DFT results

We ran DFT (r2SCAN) on ZnRhSrSi2 in No. 119 and found that its wavelength (dip in reflectance) is 600 nm and its reflectance (dip in reflectance) is 31 %. We ran DFT (r2SCAN) on TaNiIrPt in I-4m2 and found that its wavelength (dip in reflectance) is 710 nm and its reflectance (dip in reflectance) is 47 %. When InZnMgY in No. 216 is calculated with DFT (r2SCAN), the wavelength (dip in reflectance) is 740 nm and the reflectance (dip in reflectance) is 43 %. When BiIn3Ba in No. 107 is calculated with r²SCAN+rVV10, the wavelength (dip in reflectance) is 470 nm and the reflectance (dip in reflectance) is 58 %. When SnIr2Y2 in No. 71 is calculated with DFT (r2SCAN), the wavelength (dip in reflectance) is 550 nm and the reflectance (dip in reflectance) is 41 %. When MgCuBaSe3 in No. 63 is calculated with DFT (r2SCAN), the wavelength (dip in reflectance) is 650 nm and the reflectance (dip in reflectance) is 8 %. We ran DFT (r2SCAN) on NbTiMg in No. 129 and found that its wavelength (dip in reflectance) is 510 nm and its reflectance (dip in reflectance) is 47 %. We ran DFT (r2SCAN) on MgIrCuSn in F-43m and found that its wavelength (dip in reflectance) is 600 nm and its reflectance (dip in reflectance) is 34 %. When Cu12GaAl3 in P4/mmm is calculated with DFT (r2SCAN), the wavelength (dip in reflectance) is 520 nm and the reflectance (dip in reflectance) is 46 %. We ran r²SCAN+rVV10 on ScTe3 in No. 63 and found that its wavelength (dip in reflectance) is 400 nm and its reflectance (dip in reflectance) is 47 %. We ran DFT (r2SCAN) on NbVAl2 in P4/mmm and found that its wavelength (dip in reflectance) is 410 nm and its reflectance (dip in reflectance) is 47 %. We ran DFT (r2SCAN) on SnRh2Y in No. 225 and found that its wavelength (dip in reflectance) is 530 nm and its reflectance (dip in reflectance) is 39 %. We ran r²SCAN+rVV10 on GaRhBa2 in No. 160 and found that its wavelength (dip in reflectance) is 430 nm and its reflectance (dip in reflectance) is 41 %. When RhFe2Hf3 in No. 123 is calculated with DFT (r2SCAN), the wavelength (dip in reflectance) is 480 nm and the reflectance (dip in reflectance) is 46 %. When TiIn3Sc3Se8 in No. 166 is calculated with r²SCAN+rVV10, the wavelength (dip in reflectance) is 620 nm and the reflectance (dip in reflectance) is 32 %. We ran DFT (r2SCAN) on GaZnPtPd in No. 216 and found that its wavelength (dip in reflectance) is 390 nm and its reflectance (dip in reflectance) is 30 %.